SG4 run on Mg2TiVIr2Zn2 in Pmn21, (2+2) SL finished: 589 nm reflectivity = 59.25 %, real refractive index (589 nm) = 2.837, Im(ñ) at 589 nm = 3.623, real refractive index (193 nm) = 1.324, Im(ñ) at 193 nm = 1.981